RPBE//r2SCAN+rVV10 gives the reaction O-Zr(NEtMe)2(OH)* + H2O → O-Zr(NEtMe)(OH)2* + HNEtMe (co-reactant's ligand exchange; following O-H* + Zr(NEtMe)4 → O-Zr(NEtMe)3* + HNEtMe and then O-Zr(NEtMe)3* + H2O → O-Zr(NEtMe)2(OH)* + HNEtMe; the grafted Zr is bonded to one O and one OH of the surface) on α-cristobalite SiO2(101) with 4.9 single silanols per nm² (1.63 nm² cell) (remark: r2SCAN+rVV10 missed its lab check on barriers) an E_act (adsorbed reactants → TS) of 0.67 eV, an E_TS relative to the separated reactants of 0.24 eV, a backward activation energy from the adsorbed product complex of 1.39 eV and a largest energy rise from any state to any later state along the reaction coordinate, including product desorption of 0.67 eV.